CsK2Bi (Fm-3m) by r²SCAN -> formation energy per atom -0.53 eV atom⁻¹
Cd6SeSTe4 (C2) by optPBE-vdW -> formation energy per atom -0.41 eV atom⁻¹
ordered Sn0.125Si0.375Ge0.5 (R3m) by LAK (remark: doubtful: it includes the strain energy of another functional's geometry) -> formation energy per atom 0.11 eV atom⁻¹
Sr3PbSe4 (Pmmm) by GGA-PBEsol -> formation energy per atom -1.69 eV atom⁻¹
KAlSi (P6_3/mmc) by vdW-DF3-opt2 -> formation energy per atom -0.07 eV atom⁻¹
Ga3Al2PSb4 (R3m) by PET-OMAD-S (machine-learned potential) -> formation energy per atom -0.13 eV atom⁻¹
Mo2VC2 (R-3m) by HSE -> formation energy per atom -0.27 eV atom⁻¹
CsLi2Sb (Amm2) by SevenNet-0 (machine-learned potential) -> formation energy per atom -0.52 eV atom⁻¹
Ba2BiO6 (Fm-3m) by DFT-LDA (remark: doubtful: it includes the strain energy of another functional's geometry) -> formation energy per atom -1.48 eV atom⁻¹
NbMn4In (F-43m) by GGA-PBEsol -> formation energy per atom -0.05 eV atom⁻¹
TiTa2Nb5 (I4/mmm) by WC (remark: doubtful: it includes the strain energy of another functional's geometry) -> formation energy per atom 0.02 eV atom⁻¹
NaRhTe2 (R-3m) by TM -> formation energy per atom -0.57 eV atom⁻¹